When Ti4TaRh3 (P4/mmm) is calculated with BLYP (remark: doubtful: it includes the strain energy of another functional's geometry), the formation energy per atom is -0.60 eV atom⁻¹. When HfNbSi4C6 (Cm) is calculated with DFT-PBEsol, the formation energy per atom is 0.02 eV atom⁻¹. When Al4Se3Po2 (C2/m) is calculated with AM05 (remark: doubtful: it includes the strain energy of another functional's geometry), the formation energy per atom is -0.35 eV atom⁻¹. We ran SevenNet-0 (machine-learned potential) on TlHHfF6 (P1) and found that its formation energy per atom is -2.86 eV atom⁻¹.